{"formula": "SrS2O6", "sg": "R3, No. 146", "xc": "SevenNet-0+D3(BJ) (machine-learned potential)", "formation energy [eV per atom]": -1.85}